Simulation summary

compound, case, method, remark, result
amorphous HfO2 surface with an OH density of 6.7 nm⁻², "(cyclopentadienyl)tris(dimethylamido)hafnium adsorbed on a full inhibitor layer of trimethoxy(phenyl)silane (bound by SiPh(OMe)3 + H* → SiC8H11O2* + CH4O; 2.5 per nm²), supercell area of 1.19 nm²", r2SCAN+rVV10, not checked against measurements; one patch of a glass that a learned potential made, "molecular E_ads, negative for exothermic adsorption -0.79 eV"
bare Ru(0001), "reaction [C4H9S]* + CoCp2 → C5H5* + [C4H9S]Co(C5H5) (CoCp2 = bis(cyclopentadienyl)cobalt) at a full inhibitor layer of butanethiol (bound by BuSH → C4H9S* + ½ H2; 5.7 per nm²), 1.57 nm² cell, gas at 10 Pa", transition-state theory on optB88-vdW//r2SCAN+rVV10, "not checked against measurements; from a constrained structure, not a true saddle; with estimated vibrations", "log10 of the first-order rate constant for reaction of the adsorbed species, in s⁻¹, at 250 °C -47.2"
tungsten (110) surface with an ordered (2×1) oxygen adlayer in three-fold hollows at half-monolayer coverage, "reaction MoO2Cl2 → MoO2Cl* + Cl*, supercell area of 1.13 nm²", RPBE//r2SCAN+rVV10, r2SCAN+rVV10 missed its lab check on barriers; a bond of the adsorbed molecule is much longer than in the gas; a lower path may exist; a structure isn't fully relaxed; other bonds change too, surface reaction barrier starting from the adsorbed state -0.01 eV
β-Si3N4(0001) with Si-H and NH surface densities of 6.0 and 6.0 nm⁻², "reaction Si-H* + MoCl5 → Si-Cl* + MoHCl4, supercell area of 1.50 nm²", rev-vdW-DF2//r2SCAN+rVV10, not checked against measurements, "ΔE, separated reactants → adsorbed products -0.63 eV; reaction energy from the separated reactants to the separated products -0.23 eV; energy cost of desorbing the volatile by-product 0.40 eV"
bare TiN(100), "RuO4 adsorbed on a full inhibitor layer of methanesulfonic acid (bound by MeSO3H → CH3SO3* + ½ H2; 5.6 per nm²), less one molecule per cell,, 1.78 nm² cell", transition-state theory on r2SCAN+rVV10, not checked against measurements; with estimated vibrations, Arrhenius desorption activation energy of the intact molecule at 250 °C 4.59 eV; base-10 logarithm of the Arrhenius A factor for non-dissociative desorption in s⁻¹ at 250 °C 16.8; log10(k_des/s⁻¹) for molecular desorption at 150 °C -37.8; log10(k_des/s⁻¹) for molecular desorption at 250 °C -27.4; log10(k_des/s⁻¹) for molecular desorption at 350 °C -20.3
bare Mo(110) slab, "WCl5 adsorbed, supercell area of 1.12 nm²", transition-state theory on optB88-vdW//r2SCAN+rVV10, not checked against measurements, Arrhenius desorption activation energy of the intact molecule at 250 °C 5.46 eV; log10(k_des/s⁻¹) for molecular desorption at 150 °C -47.0; log10(k_des/s⁻¹) for molecular desorption at 250 °C -34.6; log10(k_des/s⁻¹) for molecular desorption at 350 °C -26.2; log10(k_des/s⁻¹) for molecular desorption at 450 °C -20.1
"hydroxylated monoclinic ZrO2(-111), with 4.5 bridging OH per nm², carrying the product of O-H* + Mo(NMe2)4 → O-Mo(NMe2)3* + HNMe2", "H2 adsorbed, supercell area of 1.33 nm²", r2SCAN+rVV10, a bond of the adsorbed molecule is much longer than in the gas; includes a rearrangement of the surface; the precursor's own reaction is doubtful, "change in surface dipole moment per simulation cell upon adsorption (positive when its positive end faces outward) 0.12 e Å; zero-point correction to the adsorption energy, ΔE_ZPE 0.17 eV; harmonic entropy change of adsorption, ΔS_ads(250 °C, 1 bar) -132 J/(mol K)"
α-cristobalite SiO2(101) surface with 4.9 NH2 groups per nm², "reaction N-H* + MoOCl4 → N-MoOCl3* + HCl, supercell area of 1.63 nm²", r2SCAN+rVV10, "not checked against measurements; the adsorbed by-product has given its proton to another atom; the slab has a lower form; the surface is metastable, as it has a lower form", "ΔE, separated reactants → adsorbed products -1.34 eV; energy cost of desorbing the volatile by-product 0.98 eV"
bare Cu(111) slab, "reaction [C4H7O2]* + Hf(NMe2)4 → NMe2* + [C4H7O2]Hf(NMe2)3* (Hf(NMe2)4 = tetrakis(dimethylamido)hafnium) at a full inhibitor layer of butanoic acid (bound by nPrCOOH → C4H7O2* + ½ H2; 6.1 per nm²), less one molecule per cell,, in-plane cell area 1.48 nm², pressure of the gas 10 Pa", transition-state theory on r2SCAN+rVV10, "not checked against measurements; a product has no bond to the surface, and might desorb; with estimated vibrations", "log10 of the site-normalised net rate (s⁻¹) at 150 °C, parallel reactions not considered -27.7; log10 of the site-normalised net rate (s⁻¹) at 250 °C, parallel reactions not considered -23.4; log10 of the site-normalised net rate (s⁻¹) at 350 °C, parallel reactions not considered -20.5"
bare Pt(111) slab, "reaction [C4H7O]* + Ru(tmm)(CO)3 → [C4H7O]Ru(tmm)(CO)2* + CO (Ru(tmm)(CO)3 = tricarbonyl(trimethylenemethane)ruthenium) at a full inhibitor layer of butanal (bound by butanal → C4H7O* + ½ H2; 5.4 per nm²), in-plane cell area 1.67 nm², pressure of the gas 10 Pa", transition-state theory on rev-vdW-DF2//r2SCAN+rVV10, "not checked against measurements; from a constrained structure, not a true saddle; the final products' energy is unknown; the reference layer relaxed to a lower form; with estimated vibrations", "log10 of the site-normalised net rate (s⁻¹) at 150 °C, parallel reactions not considered -52.6; log10 of the site-normalised net rate (s⁻¹) at 250 °C, parallel reactions not considered -42.9; log10 of the site-normalised net rate (s⁻¹) at 350 °C, parallel reactions not considered -36.3"
"AlN(0001), with NH2 on three in four of the top Al atoms and NH3 on the rest, carrying the product of Ru(PhEt)(Et-chd) → Ru(PhEt)* + Et-chd", "H2 adsorbed, supercell area of 1.00 nm²", HSE06-D3(BJ)//r2SCAN+rVV10, not checked against measurements; includes a rearrangement of the surface; the polar slab has an unscreened field; the precursor's own reaction is doubtful, "molecular E_ads, negative for exothermic adsorption -0.04 eV"
"hydroxylated wurtzite ZnO(0001), with 5.6 bridging OH per nm²", "MoCl5 adsorbed on a full inhibitor layer of (dimethylamino)trimethylsilane (bound by SiMe3(NMe2) + H* → SiC3H9* + C2H7N; 2.8 per nm²), 1.44 nm² cell, gas at 10 Pa", transition-state theory on optB88-vdW//r2SCAN+rVV10, not checked against measurements; the polar slab has an unscreened field; with estimated vibrations, "log10 of the equilibrium fractional coverage by the intact molecule at 400 °C, ignoring reactions -9.0"